| compound | system | functional | K–As nearest-neighbour bond length for charge 0 [Å] | K dopant offset from the lattice site at q = 0 [Å] | K–As nearest-neighbour bond length for charge -1 [Å] | K dopant offset from the lattice site at q = -1 [Å] | K–As nearest-neighbour bond length for charge -2 [Å] | K dopant offset from the lattice site at q = -2 [Å] |
|---|---|---|---|---|---|---|---|---|
| GaAs | potassium atom occupying a gallium lattice site (K$_{Ga}$) | DD-RSH-CAM | 2.85 | 1.34 | 2.78 | 1.22 | 2.80 | 1.12 |